First-principles data

| compound | theory | atomic volume [A^3/atom] |
|---|---|---|
| CoO2Pd delafossite | GGA-PBEsol | 10.1 |